DFT results

At the r²SCAN+rVV10 level, Pb(XeF$_{2}$)$_{3}$(PF$_{6}$)$_{2}$ (C2/m) shows a density of states effective mass of holes of 2.7 m_0, a N$_{v}$ at 300 K of 1.1e+20 cm⁻³ and an energy spacing of the two uppermost valence bands of 0.03 eV.
At the r²SCAN+U level, Ba$_{3}$Mn$_{2}$TiO$_{9}$ (P6$_{3}$/mmc) shows a number of electrons in occupied 5p states per Ba atom of 5.9, an occupied Ba 5p band center relative to the valence band maximum of -10.18 eV, a number of electrons in occupied 3d states per Mn atom of 4.8, an occupied Mn 3d band center relative to the valence band maximum of -3.74 eV, a number of electrons in occupied 3d states per Ti atom of 2.0 and an occupied Ti 3d band center relative to the valence band maximum of -3.00 eV.
According to r²SCAN, K$_{3}$CdIn$_{3}$Br$_{8}$ (R$\bar{3}$m) has a r2SCAN band gap before spin-orbit correction of 3.00 eV.
At the r²SCAN level, CsBa$_{2}$Ni$_{2}$H$_{11}$ (I4/mmm) shows an average QTAIM atomic volume of Cs of 38.1 Å3, an average QTAIM atomic volume of Ba of 26.6 Å3, an average QTAIM atomic volume of Ni of 12.2 Å3 and an average QTAIM atomic volume of H of 9.5 Å3.
According to HSE06, CsCl2 (I4/mmm) has a calculated min. direct gap of 3.23 eV and a bandgap calculated with spin–orbit coupling (SOC) of 3.22 eV.
At the r²SCAN+rVV10 level, 99Ru Mössbauer spectroscopy of Pr$_{6}$RuBr$_{10}$ (P$\bar{1}$) shows a Ru isomer shift δ (vs. Ru metal) of 0.49 mm/s, a ruthenium nuclear quadrupole coupling e²Qq of -1.46 mm/s, an electric field gradient V$_{zz}$ at Ru of -18.9 ×10²¹ V/m² and an EFG asymmetry (Ru) of 0.16.
According to r²SCAN, Sc2NiZn3 (R-3m) has a plasma energy ħω_p of 4.65 eV, a Fermi-surface rms average of v$_{F}$ of 4.63 ×10⁵ m/s, a resistivity–mean free path product (ρλ) of 10.9 ×10⁻¹⁶ Ω m², a minimum plasma frequency of 4.50 eV, a maximum plasma frequency of 4.72 eV and an electrical resistivity times electron mean free path (ρ·λ) for transport along the best axis of 10.6 ×10⁻¹⁶ Ω m².
At the r²SCAN+rVV10 level, Cs2Ce3S6 (C2/m) shows a closest Ce–S contact distance of 2.80 Å and a closest Cs–S contact distance of 3.54 Å.
At the r²SCAN level, Ca$_{2}$Ga$_{2}$SiO$_{6}$(OH)$_{2}$ (I$\bar{4}$2m) shows a first-order pressure coefficient of the electronic gap of 33.8 meV/GPa, a calculated slope of E$_{g}$ versus the natural logarithm of volume of -3.23 eV, a calculated rate of change of the minimum vertical gap with the natural logarithm of volume of -3.25 eV and a bulk modulus (K) of 95.8 GPa.
According to r²SCAN, YMgAg (P$\bar{6}$2m) has a real dielectric function ε$_{1}$(633 nm) of -10 and an absorptive part ε$_{2}$ of the complex permittivity for 633 nm light of 17.
At the r²SCAN+rVV10 level, CuS2O6F2 (P-1) shows an effective hole mass along a direction 2 degrees from the crystallographic b axis of 3.7 m_0.
At the r²SCAN shifted to the HSE06 gap level, Li2GeSeS2 (Cmc21) shows a photon energy hν at the 1 per micron onset of direct absorption of 3.66 eV, a calculated optical absorption onset relative to E$_{g}$ of 0.44 eV, a photon energy hν at the 10 per micron onset of direct absorption of 3.85 eV, an α$_{dir}$(589 nm) of 0.00 per μm and a photovoltaic efficiency limit of a 0.5 μm film from direct optical transitions of 0.8 %.